Q: What does HSE06 hybrid DFT give for CaIrO3-type Al₂O₃ (space group Cmcm) (external pressure of 1.5 GPa)?
A: The theoretical band gap is 6.61 eV.
Experiment gives Al2O3 (phase not stated) at ambient pressure a band gap of 8.8 eV (direct).

Q: What does HSE06 hybrid DFT give for the Nb-Mo-Ru compound Nb₂MoRu (space group P4/mmm)?
A: The theoretical band gap is 0.00 eV.

Q: What does GGA-PBEsol give for the Ta-V-Co compound Ta₅VCo₁₀ (space group Immm) (+1.5% equibiaxial strain in (001))?
A: The unit-cell parameter a is 6.828 Å, the b is 7.802 Å, the cell parameter along the c axis is 7.573 Å, the theoretical density is 12.72 g/cm³, the average nearest-neighbor distance ⟨d_NN⟩ is 2.468 Å and the shortest V–neighbor distance in the first coordination shell is 2.409 Å.

Q: What does r2SCAN meta-GGA give for the strontium indium oxide Sr₃In₂O₆ (space group I4/mmm)?
A: The CBM effective mass is 0.33 m_e.

Task: estimate the PBEsol+DMFT result for the Mn-Au compound Mn₅Au (space group Cmmm).
Answer: largest lasting magnetic moment of any d shell in the paramagnetic regime 3.656 μB and maximum short-time (τ = 0) d-shell moment 3.777 μB

Q: What does MACE-MPA-0 (machine-learned potential) give for the tantalum tungsten boride TaWB (space group P4/mbm)?
A: The bulk modulus K is 324 GPa.

Task: estimate the TASK result for the silver manganese chloride Ag₂MnCl₄ (space group I-4).
Answer: hole effective mass (harmonic mean over directions) 1.440 m_e and largest atomic spin magnetic moment 4.509 μB

Task: estimate the GGA-PBEsol result for trirutile-type MgBi₂O₆ (+1% equibiaxial strain in (001)).
Answer: R(589 nm) 22.38 %, index of refraction at 589 nm 2.646, optical constant k at λ = 589 nm 0.585, index of refraction at 193 nm 2.251 and optical constant k at λ = 193 nm 0.775

Task: estimate the CHGNet 0.3.0 (machine-learned potential) result for zinc blende CoN (+1% equibiaxial strain in (110)).
Answer: ΔE vs. the undeformed cell -0.327 meV atom⁻¹ and average in-plane stress (σ_xx + σ_yy)/2 (tensile > 0) 0.070 GPa

Q: What does DFT-LDA give for C₁₄H₁₂O₈S₄ (space group P-1) (external pressure of 1.5 GPa) (remark: doubtful)?
A: The CBM effective mass is 3.17 m_e.

Q: What does r2SCAN meta-GGA give for the zirconium cobalt ruthenium silicide Zr₂CoRuSi₂ (space group C2/m)?
A: The Debye characteristic temperature from elastic data is 513.9 K.

Task: estimate the PBE0 result for LuVNO (space group P4/mmm).
Answer: magnetic moment per atom 0.00 μ_B/atom

Q: What does rev-vdW-DF2 give for Mo3ReSe4Te4 (space group Pm) (+0.5% uniaxial strain along [010])?
A: The volume per atom is 22.8 Å3/atom.

Task: estimate the DFT-LDA result for the Mn-Rh-Cd compound MnRh₂Cd₄ (space group P4/mmm).
Answer: D(E) averaged from about 0.4 eV below to about 0.4 eV above E_F 0.604 states/eV per atom and largest atomic spin magnetic moment 3.625 μB

Q: What does MACE-MPA-0+D3(BJ) (machine-learned potential) give for Pb2ZrTiO6 (space group P4/mmm)?
A: The formation energy from the elements is -2.53 eV per atom.

Task: estimate the r2SCAN meta-GGA result for D019 Ni₃In (external pressure of 8 GPa).
Answer: magnetic moment per atom 0.21 μ_B/atom